Computed values

- HgIn2S4 (mercury indium sulfide) in R3m, rhombohedral, (01-15) surface: r2SCAN+rVV10 (remark: may be polar) specific surface energy 0.59 J/m^2
- (211) Co5Pt4 surface in I4/mmm, tetragonal: DFT (r2SCAN) specific surface energy 2.11 J/m^2
- (131) Nb2MoCN2 surface in Amm2, orthorhombic: DFT (r2SCAN) specific surface energy 2.68 J/m^2
- SiO2 (silica) in R-3m, rhombohedral, (0001) surface: DFT (r2SCAN) specific surface energy 0.01 J/m^2 [measured: SiO2 (amorphous): mean surface energy 0.26 J/m² (siloxane (Si-O-Si) surface)]
- NaCd2Ta2N5 in Cmc21, (100) surface: DFT (r2SCAN) specific surface energy 0.89 J/m^2
- (111) La2AcNi6B6C3 surface in Fmmm, orthorhombic, treated as non-magnetic: DFT (r2SCAN) specific surface energy 1.50 J/m^2
- LiScPt2 in Fm-3m, (111) surface: DFT (r2SCAN) specific surface energy 1.43 J/m^2
- (10-13) Co3Al2Si surface in P-3m1, trigonal: DFT (r2SCAN) specific surface energy 2.24 J/m^2
- (211) ThScCu4 surface in F-43m, cubic: DFT (r2SCAN) specific surface energy 1.44 J/m^2
- Sc2BO in Cmcm, (101) surface: DFT (r2SCAN) specific surface energy 1.45 J/m^2
- (10-10) hcp copper surface in P63/mmc, hexagonal: DFT (r2SCAN) specific surface energy 1.64 J/m^2 [measured: Cu (fcc, Fm-3m): mean surface energy 1.7 J/m²]
- TlTa2S4 in P21/m, (001) surface: DFT (r2SCAN) specific surface energy 0.14 J/m^2
- CuSiO3 in P63/m, (12-30) surface: r2SCAN+U+rVV10 (remark: perhaps lowered by a distortion) specific surface energy 0.21 J/m^2
- (211) TaMnCu6 surface in Fm-3m, cubic: DFT (r2SCAN) specific surface energy 1.67 J/m^2
- (201) ordered Ba0.5Sr0.5HfO3 surface in P4/mmm, tetragonal: DFT (r2SCAN) specific surface energy 1.42 J/m^2
- NbSe (niobium monoselenide) in I41md, tetragonal, (114) surface: r2SCAN+rVV10 specific surface energy 0.96 J/m^2
- (11-1) Na2Li2ZnTeO6 surface in C2/m, monoclinic: DFT (r2SCAN) specific surface energy 0.69 J/m^2
- (001) La3CSb surface in Pnma, orthorhombic: DFT (r2SCAN) specific surface energy 0.78 J/m^2
- (100) Sr16Sn7WO32 surface in P2/m, monoclinic: DFT (r2SCAN) specific surface energy 0.91 J/m^2
- (-221) Ti5N4 surface in P-1, triclinic: DFT (r2SCAN) specific surface energy 1.72 J/m^2
- (110) Ga2Si2O7 surface in C2/m, monoclinic: DFT (r2SCAN) specific surface energy 0.67 J/m^2
- CsSc4RuS4 in R-3m, (0001) surface: DFT (r2SCAN) specific surface energy 0.31 J/m^2
- Pt6CuTe in Fm-3m, (211) surface: r2SCAN+rVV10 specific surface energy 1.06 J/m^2
- (010) Pt3PbSb2 surface in Cmcm, orthorhombic: DFT (r2SCAN) specific surface energy 0.68 J/m^2